First-principles data

Q: What does r²SCAN+rVV10 give for a loss peak (mostly the antisymmetric C-H stretch of CH3 bonded to Si) in the infrared difference spectrum (after less before, reacting groups only, field normal to the surface, 20 cm-1 line width) of the step SiMe3* → SiMe2* + Me* (earlier: SiMe3(NMe2) dissociates at its bond to NMe2) on bare Ru(0001) surface (1.0 nm² cell) (remark: such values missed their lab check in r2SCAN+rVV10; the product may have lower forms)?
A: The harmonic frequency ω is 3078 1/cm.

Q: What does HISS give for S-decorated O vacancy near the interface of amorphous Al$_2$O$_3$ on amorphous In$_3$GaZn$_2$O$_8$ (0.4 Å into the amorphous Al2O3 from interface 1) (remark: one site in one model; a lower structure may be missing; the passivant doesn't stay bonded at the defect; its depth differs with its charge; not checked against measurements)?
A: The ΔE$_{pass}$ vs. orthorhombic S$_8$ (exothermic < 0), E$_F$ at midgap of a-In$_3$GaZn$_2$O$_8$ is 0.42 eV and the passivation reaction energy using H$_2$S as the source and giving off H$_2$ (negative for exothermic), with E$_F$ at mid-gap of amorphous In$_3$GaZn$_2$O$_8$ is 0.92 eV.

Q: What does ωB97X-D3(BJ) give for gaseous TeCl(OSiMe3) (name: chloro(trimethylsiloxo)tellurium)?
A: The Te–Cl interatomic distance is 2.322 Å, the Te–O interatomic distance is 1.921 Å and the chlorine–tellurium–oxygen angle is 98 °.

Task: estimate the r²SCAN result for a Si dangling bond (backed by two Si and one Ge) near the interface of HfO2/SiO2 on Si0.5Ge0.5(001) strained to Si (0.5 Å into the Si0.5Ge0.5 from interface 1, the upper (001) face of Si0.5Ge0.5 against SiO2, total charge 0, reaction: Si-H → bare Si + H in a nearby bond) (remark: one path at one site in one model; the same calculation in HSE06 missed its lab check).
Answer: activation energy of the forward reaction 2.44 eV

Q: What does r²SCAN give for the point defect Er$_\text{Hf}$ in baddeleyite-type HfO$_2$ (charge -1)?
A: The d(Er–O) for the 5th nearest O atom is 2.28 Å, the k$_{stretch}$(Er–O) for the 5th nearest O is 3.0 eV/Å², the d(Er–O) for the 6th nearest O atom is 2.30 Å, the k$_{stretch}$(Er–O) for the 6th nearest O is 1.7 eV/Å², the d(Er–O) for the 7th nearest O atom is 2.32 Å and the k$_{stretch}$(Er–O) for the 7th nearest O is 1.9 eV/Å².

Q: What does GGA-PBEsol give for substoichiometric antipolar Pbca Hf$_{0.5}$Zr$_{0.5}$O$_2$ missing 1.56% of its oxygen atoms, with the vacancies uncompensated (clamped to the polar phase's (111) plane at 0% biaxial strain, in its own lowest orientation, one quasi-random Hf16Zr16O63 cell) (remark: not checked against measurements)?
A: The total energy relative to the ferroelectric orthorhombic (Pca2_1) film is -15.1 meV per formula unit.

Q: What does r²SCAN on r²SCAN+rVV10 geometries give for a vacuum-separated ZrO$_2$ (111) slab containing 6 cation layers and constructed from the monoclinic structure (space group P21/c) (bare, doped with 2 Y for Zr and 1 O vacancy per 49 Å² cell, dopants in the second cation layer) (remark: the same calculation in r2SCAN+rVV10 missed its lab check)?
A: The segregation energy of Y dopants from mid-film sites (negative if energetically favourable) is -0.556 eV per Y.

Task: estimate the GGA-PBEsol result for the (V$_\text{Ti}$–Pt$_\text{Ti}$) defect complex in α-Ti (P6$_3$/mmc) (in the lowest form on its migration path) (remark: a rival form or path lies close; this method missed its lab check).
Answer: P$_{min}$, lowest principal value of the elastic dipole tensor P$_{ij}$ (P > 0 for expansion) -11.8 eV, intermediate eigenvalue of the elastic dipole tensor (positive for lattice expansion) -9.1 eV and P$_1$ (elastic dipole principal values ordered P$_1$ ≥ P$_2$ ≥ P$_3$, positive for dilatation of the crystal) -4.6 eV

Q: What does HSE give for the point defect B$_\text{i}$ in ZnInGaO$_4$ (zinc indium gallium oxide) (R3m) (ordered model, charge +3)?
A: The on-site spring constant k$_{min}$ of boron in the most compliant direction is 15.2 eV/Å², the intermediate principal on-site spring constant k$_{mid}$ of boron is 46.5 eV/Å² and the on-site spring constant k$_{max}$ of boron in the direction of greatest stiffness is 50.0 eV/Å².

Q: What does r²SCAN+rVV10 give for Sc single atom on freestanding graphene with a one-hexagon pore whose 6 edge atoms are singly passivated by F (where it lands) (remark: the spin state depends on the k-mesh)?
A: The Sc magnetic moment (Hirshfeld) is 0.00 μ_B and the total spin moment M$_{tot}$ is 0.0 μ_B.

Task: estimate the LAK on r²SCAN geometries result for an O atom (bonded to 2 In and 1 Ga at 1.86 to 2.12 Å) in amorphous In-Ga oxide (In:Ga = 1:1) (defect-free, quenched sample 8) (remark: such values missed their lab check; a learned potential made the glass).
Answer: ¹⁷O quadrupole coupling C_Q (eQV_zz/h) 3.34 MHz

Q: What does HSE give for Hf on Al's site next to La on Al's site in α-Al2O3 (R-3c) (charge +2, spin 1/2, about C1 symmetry, nucleus: Al with 6 O at 1.77 to 2.23 Å, 2.23 Å from the atom with the most spin)?
A: The ²⁷Al quadrupolar coupling constant is -8.24 MHz, the asymmetry parameter of the electric-field-gradient (EFG) tensor is 0.77, the site spin magnetisation (Voronoi-cell integration) is -0.006 electrons, the atomic s spin population ρ$_s$ (PAW sphere) is -0.002 electrons, the p-orbital spin population in the atom's PAW sphere is -0.004 electrons and the d contribution to the site's PAW-sphere spin magnetisation is -0.001 electrons.

Q: What does r²SCAN give for the recoil ejection of GeF from the surface of F-modified Ge(100) (6.3 F atoms/nm² added to the clean p(2×2) buckled-dimer surface) (kick along the outward normal to the group GeF as a whole, which has 3 Ge-Ge bonds to the surface and whose Ge lies 1.64 Å below the highest atom, 1.28 nm² cell at 0 K) (remark: this method missed its lab check on differences between elements' cohesive energies)?
A: The ΔE for removal of neutral GeF to infinity (all atoms frozen) is 4.71 eV.

Q: What does HSE give for the point defect Ag$_\text{Te}$ in alpha-TeO$_2$ (remark: less sure for a partly filled d or f shell; the host's gap may be too narrow)?
A: The transition level (−2/+1) above E$_v$ is 1.19 eV, the transition level (−2/+1) below E$_c$ is 3.01 eV, the triple acceptor level (−3/−2) above E$_v$ is 1.91 eV and the triple acceptor level (−3/−2) below E$_c$ is 2.28 eV.

Task: estimate the ωB97M-V/SMD//B3LYP-D4 with no outer waters result for [Zr(C$_5$H$_8$NO$_4$)(OH)$_3$(H$_2$O)] in aqueous solution (distorted octahedral, singlet, ligand bound by 2 carboxyl O, protonated at amine N; ligand, in any protonation state: L-glutamate).
Answer: HOMO energy -10.346 eV, LUMO energy (may be a diffuse state) 0.693 eV, continuum solvation free energy ΔG$_{solv}$ -203.5 kJ/mol and electric dipole moment (μ) 14.34 D

Task: estimate the r²SCAN result for an O atom (bonded to 1 Ga and 2 Zn; 3.15 Å from the defect) at interstitial H (charge -1; as H on metal; nearest metals Zn at 1.7 Å, Ga at 1.8 Å, Ga at 2.7 Å, Zn at 2.8 Å and Zn at 3.0 Å) in amorphous GaZnO_x (Ga/Zn = 1/2) (remark: not checked against measurements; a learned potential made the glass; usually not the lowest form at this charge; includes a lasting rearrangement of the glass; without the cell's charged background, about 0.2 eV higher per unit of positive charge; with the core hole its sign may differ).
Answer: O 1s binding energy shift without final-state effects, relative to the O average in the defect-free film -0.21 eV and O 1s BE shift (initial state only, same atom, defective minus pristine) 0.14 eV